Computed values

Within r2SCAN, Hf4NSe5 [C2/m] (remark: metallic, and in good metals electrons carry most of the heat) is found to have a B/G of 1.33, a compressional wave velocity of 3.94 km s⁻¹, a speed of sound (transverse waves) of 2.42 km s⁻¹, a mean sound velocity vm of 2.67 km s⁻¹, a T_Debye of 290 K and a minimum lattice contribution to the thermal conductivity of 0.65 W/m-K.